First-principles data

TiSi3Ge4 in P-43m
functional: SevenNet-0 (machine-learned potential)
bulk modulus B: 79 GPa

rock-salt NbC in Fm-3m, -2.4% biaxial strain in the (001) plane, other dimensions held
functional: MEAM (force field)
lowest zone-center optical phonon frequency (negative if imaginary): 504.0 cm^-1

TaVO5 in P2/m, at 10 GPa
functional: LDA
directional harmonic mean hole mass ⟨1/m_h*⟩⁻¹: 2.002 m0

ordered In0.25Al0.75As in Pm
functional: LDA
computed direct band gap: 1.006 eV

cubic zirconia in Fm-3m
functional: GGA-PBEsol
lattice parameter along the a axis: 5.054 Å
density: 6.342 g/cm³
mean nearest-neighbour (NN) spacing: 2.188 Å
observed: a = 5.124 Å (cubic), density 5.9 g/cm³ (cubic, stabilised with CaO)

NbMo3S8 in Imm2, -0.5% biaxial strain in the (001) plane
functional: PBE+D3(BJ)
lattice parameter along the a axis: 3.173 Å
lattice parameter b: 23.70 Å
unit cell dimension c: 5.535 Å
density: 5.083 g/cm³
mean nearest-neighbour (NN) spacing: 2.405 Å
shortest Nb nearest-neighbour distance: 2.430 Å

ordered CdS0.5Se0.5 in I2_12_12_1, +2% biaxial strain in the (001) plane, other dimensions held
functional: GGA-PBEsol
computed direct band gap: 0.585 eV

BaAl4Si3 in P4/mmm
functional: GGA-PBE
average volume per atom: 21.6 A^3/atom